a-Al2O3/a-InGaZn4O7 stack, O atom (bonded to 3 Al at 1.79 to 1.87 Å; 2.1 Å from the defect's centre; 2.0 Å into the amorphous Al2O3 from the interface) at an O vacancy with added 2 H (charge +2; 1.2 Å into the amorphous Al2O3 from the interface) in a stack | HSE06 ΔSCF (remark: atoms' shifts narrowly missed their lab check; one small model of the interface; includes a wider rearrangement of the stack) | O 1s chemical shift relative to the same atom in the absence of the defect 1.50 eV
near-interface Zn_Hf in an a-HfO2/a-InGaZn4O7 stack, 4.7 Å into the amorphous HfO2 from interface 1, at a site bonded to 7 O, Fermi level at the VBM of amorphous InGaZn4O7, against hcp Zn and hcp Hf | r2SCAN (remark: one site in one model; its depth differs with its charge; not checked against measurements) | formation energy (q = -2) 10.22 eV
Si3Ge (P-4m2) containing 1.5×10²¹ C atoms/cm³ in place of 12.5% of the Ge atoms, long-range-ordered alloy, regularly spaced neutral dopants, constrained to the pristine r2SCAN cell, no SO coupling | HSE06 on r²SCAN geometries (remark: this method missed its lab check) | calculated energy gap change due to doping, between the band edges of host character 0.011 eV
single La impurity in organosilicate low-k glass (SiCOH) with one methyl group for each three Si, charge: +1, configurational average over supercells | r2SCAN (remark: the glass is a bond-switching model) | QTAIM charge of La at the start of migration 2.18 e | total magnetization at the starting point of the migration path 0 μB | nearest-neighbour distance of La in the initial state of migration 2.12 Å | strain energy of the amorphous host at the initial state of the hop 8.40 eV
H3O⁺-promoted hydrolysis of the P-F bond of [PH(O)2-F]⁻ in water, associative pathway, 3 additional explicit waters, etchant concentration 1 mol/L | r²SCAN-D4/SMD//B3LYP-D4 (remark: this method missed its lab check; the change with temperature is unreliable; probably too high, as the hydronium must stay beside the bond) | log10 of the per-bond transition state theory rate in s⁻¹ at 80 °C in 1 M etchant -0.7 | log10 of the per-bond transition state theory rate in s⁻¹ at 160 °C in 1 M etchant 0.1
gaseous CoH2⁺, triplet, rearranged, cation of: cobalt dihydride | ωB97X-D3(BJ) | distance between the closest pair of cobalt and hydrogen atoms 1.813 Å | hydrogen–cobalt–hydrogen angle 25 °
*CO2 → *CO + *O on Rh(111) predosed with oxygen to 6.0 atoms nm⁻², slab area 1.01 × 10⁻¹⁴ cm² per cell | harmonic transition-state theory on rev-vdW-DF2 (remark: this method missed its lab check on clean surfaces' barriers; the barrier may be too high, as the path starts above the reactants' lowest state) | log₁₀ of the forward rate constant k_f (s⁻¹) at 200 °C -2.3 | log₁₀ of the forward rate constant k_f (s⁻¹) at 300 °C 0.0 | log₁₀ of the forward rate constant k_f (s⁻¹) at 400 °C 1.7 | log10 of the reverse rate constant in s⁻¹ at 300 °C, per site at unit coverages 0.5 | log10(s_r) at 300 °C, with s_r the reactive sticking coefficient without blocking by the layer -12.1
CuAuSn (#139), J ⟂ [1-10] within the (110) surface plane, single crystal, Fuchs-Sondheimer-type diffuse surfaces with p = 0 | r²SCAN + a Boltzmann size-effect model (remark: not checked against measurements; its bulk resistivity comes from a calculation that missed its lab check) | line resistivity at 295 K (5 nm CD, aspect ratio 1) 35.6 μΩ-cm | line resistivity at 295 K (10 nm CD, aspect ratio 1) 26.2 μΩ-cm | line resistivity at 295 K (20 nm CD, aspect ratio 1) 21.1 μΩ-cm
gas-phase ion-pair formation e⁻ + LaCl3(NCMe) → LaCl2(NCMe)⁺ + Cl⁻ + e⁻, NCMe: acetonitrile | r²SCAN-D4//ωB97X-D3(BJ) (remark: not checked against measurements) | thermochemical threshold at 0 K 6.80 eV
the reaction CH2N* → HCN* + H* on Al-terminated θ-CuAl2(001) | harmonic transition-state theory on r²SCAN+rVV10//rev-vdW-DF2 (remark: the same calculation in rev-vdW-DF2 missed its lab check on barriers; the surface itself rearranges) | log₁₀ of the forward rate constant k_f (s⁻¹) at 200 °C -0.1 | log₁₀ of the forward rate constant k_f (s⁻¹) at 300 °C 2.3 | log₁₀ of the forward rate constant k_f (s⁻¹) at 400 °C 3.9 | log10 of the reverse rate constant in s⁻¹ at 300 °C, per site at unit coverages 10.9
the reaction CO2* → CO* + O* on Al/Ni-terminated NiAl(110) precovered with 4.3 CO per nm², 0.94 nm² cell | r²SCAN+rVV10//rev-vdW-DF2 (remark: not checked against measurements) | reaction energy with each species adsorbed separately -1.02 eV
clean (100) facet of TiN, ordered monolayer of the alkyne C14H26 (R-C≡CH → RCC* + ½ H2, R = dodecyl), 3.2 molecules/nm², 2 per cell | BEEF-vdW on rev-vdW-DF2 geometries (remark: this kind of calculation missed its lab check; such changes were mostly too negative) | Φ_coated − Φ_uncoated 0.82 eV
gaseous BCl2(OEt), name: dichloro(ethoxy)borane | ωB97M-V//ωB97X-D3(BJ) (remark: the ion is at best metastable) | B 2p contribution to the orbital occupied by the extra electron at the optimized anion geometry 45 % | Cl 3p contribution to the orbital occupied by the extra electron at the optimized anion geometry 19 % | B 2s contribution to the orbital occupied by the extra electron at the optimized anion geometry 19 % | proportion of the added electron's orbital lying outside the occupied shells of the free atoms at the optimized anion geometry 10 % | root-mean-square (RMS) radius of the orbital occupied by the extra electron in the geometry-optimized anion 1.8 Å
wurtzite Al0.75Sc0.25N with La on 8.33% of the cation sites, (0001) film at 0% biaxial strain, one quasi-random Al32Sc12La4N48 cell, single domain | r²SCAN+rVV10 | electronic (clamped-ion) part of the piezoelectric coefficient e33 -0.56 C/m² | e33 (internal-strain contribution) 2.82 C/m² | elastic stiffness coefficient C33, clamped-ion contribution 362 GPa
Sr5Ti4O13 (Ruddlesden-Popper), (001) film at +2% biaxial strain, space group Cmc21, the ideal Ruddlesden-Popper cell's axes a ≤ b, single domain at 0 K and fixed strain | PBEsol (remark: the same calculation in r2SCAN+rVV10 missed its lab check; the cell is polar, so this may be a frozen ferroelectric's response) | through-thickness large-signal dielectric constant κ for a ±1 MV/cm field swing 36.2 | out-of-plane induced polarization at 1 MV/cm 3.12 μC/cm² | energy-storage density W at 1 MV/cm normal to the film 1.56 J/cm³
bare α-Al2O3(0001), 1.37 nm² cell | HSE06-D3(BJ)//r²SCAN+rVV10 | highest occupied state of the slab relative to the vacuum level -7.37 eV | vacuum-aligned CBM energy of the slab -1.19 eV